Computed values

1. TiN(111) with a complete NH monolayer at the would-be N positions, O atom (bonded to Ti of the surface) of adsorbed atomic O, coverage 1.08 per nm²: r2SCAN+rVV10 (remark: an idealized termination; a bond of the surface opens) distance from adsorbate O to the bonded surface Ti atom 1.64 Å, height above the topmost non-hydrogen atom of the adsorbate-free surface 2.4 Å